First-principles data

NaBaIrH6 (space group F-43m, No. 216) by r²SCAN, at 300 K with vibrations => r2SCAN volume at 300 K including vibrational effects 13.70 Å³/atom
K3Sm(BO3)2 (space group Pnma, No. 62) by r²SCAN, at 300 K with vibrations => r2SCAN volume at 300 K including vibrational effects 15.16 Å³/atom